{"formula": "HfSn3Zr4C2", "sg": "Fmmm", "xc": "MACE-MPA-0 (machine-learned potential)", "softest optical mode frequency at q = 0 (negative if unstable) [cm^-1]": -153.1}